First-principles data

RhAu2Bi8 in C2/m
functional: r2SCAN+rVV10
L* value: 83
CIE 1976 a* coordinate: 0.00
b* value: -1
C*<sub>ab</sub>: 1

CuKS<sub>2</sub>TeZr in No. 63
functional: r2SCAN+rVV10
magnitude of the Cu quadrupole coupling constant: 9.02 MHz
highest nuclear quadrupole resonance frequency of copper: 4.51 MHz
electric field gradient (EFG) V<sub>zz</sub> at zirconium nuclei: 5.52 ×10²¹ V/m²
EFG asymmetry (Zr): 0.39
magnitude of the Zr quadrupole coupling constant: 23.5 MHz
highest nuclear quadrupole resonance frequency of zirconium: 6.85 MHz

Co<sub>3</sub>Li<sub>4</sub>NiO<sub>16</sub>P<sub>4</sub> in No. 6
functional: r2SCAN+U
mean Li Bader volume: 3.0 Å3
mean Ni Bader volume: 9.2 Å3
mean Co Bader volume: 9.6 Å3
mean P Bader volume: 2.8 Å3
mean O Bader volume: 13.8 Å3

Ni<sub>2</sub>Pt<sub>3</sub>Zn in No. 123
functional: r2SCAN meta-GGA
bare Drude plasma energy: 6.17 eV
unscreened plasma energy (minimum over polarisation directions): 5.49 eV
plasmonic quality factor −ε<sub>1</sub>/ε<sub>2</sub> at 633 nm: 0.32
absorptance averaged over the solar spectrum in the opaque limit: 31 %
visible transmittance T<sub>vis</sub> at a film thickness of 10 nm: 20 %
width of the hyperbolic region: 0.00 eV

Ni<sub>6</sub>Zn<sub>5</sub>Zr in No. 10
functional: r2SCAN meta-GGA
mean Bader effective charge Q<sub>B</sub> of Zr: 1.48 e
mean Bader effective charge Q<sub>B</sub> of Ni: -0.38 e
mean Bader effective charge Q<sub>B</sub> of Zn: 0.17 e

AmBaBiCaO<sub>6</sub> in No. 2
functional: r2SCAN meta-GGA
mean Ba Bader volume: 22.7 Å3
mean Ca Bader volume: 13.5 Å3
mean Bi Bader volume: 16.9 Å3
mean Am Bader volume: 14.7 Å3
mean O Bader volume: 15.0 Å3

ZnInGa2 in P4/mmm
functional: r2SCAN meta-GGA
V/N: 19 Å³/atom

Zr2TaCu6 in P6/mmm
functional: r2SCAN meta-GGA
remark: metallic, and in good metals electrons carry most of the heat
ratio of bulk to shear moduli (K/G): 2.35
compressional wave velocity: 5.00 km/s
transverse elastic wave velocity v<sub>t</sub>: 2.61 km/s
average speed of sound: 2.92 km/s
θ<sub>Debye</sub>: 357 K
κ<sub>ph</sub>,min: 0.96 W/mK

B<sub>2</sub>O<sub>6</sub>RbU in No. 148
functional: r2SCAN+U
abs(m<sub>spin</sub>) on U (SOC): 0.83 μB

AlCu<sub>2</sub>Pt<sub>8</sub> in No. 12
functional: r2SCAN meta-GGA
absorption cross section per unit volume of a small sphere in water from 400 to 700 nm: 13 μm²/μm³
absorption cross section per unit volume of a small sphere in water from 700 to 1350 nm: 2.8 μm²/μm³

AuCl<sub>4</sub>Rb<sub>5</sub> in No. 139
functional: r2SCAN+rVV10 shifted to the HSE06 gap
lowest photon energy with direct absorption coefficient α<sub>dir</sub> ≥ 1 μm⁻¹: 3.36 eV
calculated onset–gap separation (E<sub>onset</sub> − E<sub>gap</sub>): 0.00 eV
lowest photon energy with direct absorption coefficient α<sub>dir</sub> ≥ 10 μm⁻¹: 4.48 eV
α<sub>direct</sub> at λ = 589 nm: 0.00 per μm
ideal solar cell efficiency η (thickness L = 0.5 μm, direct absorption): 2.0 %

Ga<sub>3</sub>Sc<sub>5</sub> in No. 12
functional: r2SCAN meta-GGA
V/N: 21 Å³/atom